First-principles data

When Sr on Hf's site next to W on Hf's site in monoclinic HfO2 (P21/c) (charge -1, spin 1/2, about C1 symmetry, nucleus: O with 3 Hf at 2.08 to 2.37 Å, 1 W at 2.23 Å and 1 O at 2.33 Å, 2.23 Å from the atom with the most spin) is calculated with HSE06, the ¹⁷O isotropic hyperfine coupling constant is -1.41 MHz, the electron–nuclear dipolar coupling constant T for ¹⁷O (A∥ = A_iso + 2T) is -3.13 MHz, the quadrupolar coupling constant χ of oxygen-17 is -2.08 MHz, the EFG asymmetry (V_xx − V_yy)/V_zz is 0.88, the N↑ − N↓ in the atom's Voronoi cell is 0.024 electrons and the site-projected net spin of p character (PAW sphere) is 0.004 electrons.